DFT results

| compound | system | theory | remark | Arrhenius activation energy of the reaction from the adsorbed state (250 °C) [eV] | log10 of the rate constant of the reaction from the adsorbed state in s⁻¹ (250 °C) | log10 of the reverse rate constant in s⁻¹ (250 °C) | log10 of the reaction probability per collision (250 °C) |
|---|---|---|---|---|---|---|---|
| amorphous HfO2 with 6.7 OH per nm² | reaction [C4H10O3Si]H* + Hf(NMe2)4 → [C4H10O3Si]Hf(NMe2)3* + HNMe2 (Hf(NMe2)4 = tetrakis(dimethylamido)hafnium) at a full inhibitor layer of butyltrihydroxysilane (bound by Si(nBu)(OH)3 + OH* → SiC4H11O3* + H2O; 4.2 per nm²), 1.19 nm² cell, gas at 10 Pa | transition-state theory on optB88-vdW//r2SCAN+rVV10 | not checked against measurements; one patch of a glass that a learned potential made; the reference layer relaxed to a lower form; with estimated vibrations | 0.31 | 6.4 | 6.6 | -4.2 |